In the lab, unstrained ZnS (2H, P63mc) shows a band gap of 3.91 eV (2 K, gap at Gamma). According to revPBE+D3, wurtzite ZnS in P6₃mc (biaxially strained by +2% in the (101̄0) plane) has a calculated bandgap of 2.37 eV.

Experiment gives InN (P63mc) a band gap of 0.7 eV (approximate). According to HSE06, wurtzite InN has a calculated bandgap of 0.56 eV.

According to r2SCAN+rVV10, hexagonal TiSeTe in P6̄m2 (same cell size and shape as MoSeTe) has a calculated bandgap of 0.00 eV.

At the r2SCAN level, hexagonal MoRuCN in P6̄m2 shows a calculated bandgap of 0.00 eV.